DFT results

Compound; Symmetry; Theory; Remark; Formation energy referenced to the R-3m phases of SrGe2P2 and BaGe2P2 [meV atom⁻¹]
SrBaGe4P4; P2/m; optB88-vdW; doubtful: it includes the strain energy of another functional's geometry; 1.975